First-principles data

[RPBE] 3-atom Mo cluster on TiN(111), with a full layer of O in the places of the next N, and H on one O in three, unreacted with the surface (remark: the same calculation in r2SCAN+rVV10 missed its lab check; rests on an intact structure that is metastable against reacting with the surface; an idealized termination; the flat form isn't level): energy of the heaped or upright form less the flat-lying form = 0.02 eV
[r²SCAN+rVV10] a 4-atom Cu cluster on W(110), with half a layer of O in threefold hollows (2×1), unreacted with the surface (remark: this method missed its lab check; a larger cell may hold a lower, longer shape): energy of the heaped or upright form less the flat-lying form = 0.51 eV
[PBEsol] Ru_3/α-cristobalite SiO2(101), F coverage 4.9 per nm², unreacted with the surface (remark: the same calculation in r2SCAN+rVV10 missed its lab check; rests on an intact structure that is metastable against reacting with the surface): energy of the heaped or upright form less the flat-lying form = -0.32 eV
[HSE06+D3(BJ)//r²SCAN+rVV10] α-Al2O3(0001)-supported Al_4 cluster (bare support), unreacted with the surface (remark: the same calculation in r2SCAN+rVV10 missed its lab check; the flat form isn't level): energy of the heaped or upright form less the flat-lying form = -0.61 eV